crystal  symmetry  system  functional  remark  V/N [Å³ per atom]
Cu2Bi2O7  C2/m, #12  -  r²SCAN  -  14.6
AuCu2AsSe4  P-42m, #111  -  PET-OMAD-S (machine-learned potential)  -  19.5
ZnPbSSe  R3m  -  PET-OMAD-S (machine-learned potential)  -  21.6
Al2Mo5  C2/m, #12  -  r²SCAN  -  15.4
Cs4CdZnGe2  C2/m, #12  -  GGA-PBEsol  -  38.2
GaSeS  P1, #1  -  rev-vdW-DF2  -  23.3
Cd3PbSe4  Pm-3m, #221  -  GGA-PBEsol  -  23.8
Lu4CTe3  Cmmm, #65  -  SevenNet-0 (machine-learned potential)  -  24.4
VFe3  I4/mmm, #139  -  r²SCAN  doubtful  12.2
ordered CaTe0.5Se0.5  P4/mmm, #123  -  r²SCAN  -  27.2
ordered Sr0.5Ca0.5Bi3  Cmmm, #65  ordered P4/mmm structure  MACE-MPA-0 (machine-learned potential)  -  32.1
Ti2Pd2GaSb  Ama2, #40  at p = 2.5 GPa  MACE-MPA-0 (machine-learned potential)  -  18.3